Crystal, Space group, System, Theory, Remark, Formation enthalpy [eV]
Ga4TeSe3, P2_1/m, "neutral Se_Ga center (site 1 of 4), relative to the pure elements, supercell of 32 atoms", HSE06+D3(BJ), doubtful: it includes the strain energy of another functional's geometry, 2.4
Co5Ni2Al7, C2/m, "neutral Co-on-Ni antisite, 28-atom cell, from the pure elements", PBEsol, -, 0.0